Computed values

* Ag2BaGeCl6 [R3]: PBEsol volume 26.4 Å³/atom
* HfCoZn [Cmcm], +1.5% uniaxial strain along [100]: rMS-RPBEl volume 14.9 Å³/atom